Computed values

## Si0.5Ge0.5(100)-(2×1) with the single dangling bond of every dimer atom passivated by H, band of the bend of SiH bonded to three Ge (2 modes per cell) at the reacting site before the step Si-H* + Hf(NEtMe)4 → Si-Hf(NEtMe)3* + HNEtMe, in-plane cell area of 1.2 nm²
rev-vdW-DF2 results
remark: not checked against measurements; one random arrangement of the alloy
infrared intensity (per cell, field normal to the surface): 0.2 km/mol

## clean Mo(110) surface, band of the twist of NH2 bonded to two Mo (one mode per cell) at the reacting site before the step NH2* → NH* + H* (earlier: NH2 is adsorbed alone), in-plane cell area of 1.1 nm²
rev-vdW-DF2 results
remark: not checked against measurements
infrared intensity (per cell, field normal to the surface): 0.0 km/mol

## a-SiO2 (4.1 OH/nm²), band of the twist of CH2 bonded to C and N (mixed with the wag of CH2 bonded to C and N; the higher in wavenumber of 2 such; one mode per cell) at the reacting site before the step (O)2Hf(NEtMe)2* + H2O → (O)2Hf(NEtMe)(OH)* + HNEtMe (earlier: Hf(NEtMe)4 binds at O-H and loses NEtMe as HNEtMe, then the grafted group loses NEtMe as HNEtMe to another O-H), in-plane cell area of 1.5 nm²
r2SCAN+rVV10 results
remark: not checked against measurements; one small patch, and a learned potential made the glass
infrared intensity (per cell, field normal to the surface): 2.6 km/mol

## β-Si3N4(0001) with surface densities of 6.0 nm⁻² for NH2 and 6.0 nm⁻² for NH, band of the rock of CH3 bonded to N (mixed with the antisymmetric N-C stretch of CH3 bonded to N; the 2nd highest in wavenumber of 3 such; 2 modes per cell) at the reacting site after the step N-H* + HfCp(NMe2)3 → N-Hf(C5H5)(NMe2)2* + HNMe2, in-plane cell area of 1.5 nm²
PBEsol results
remark: not checked against measurements; the product may have lower forms
infrared intensity (per cell, field normal to the surface): 1.8 km/mol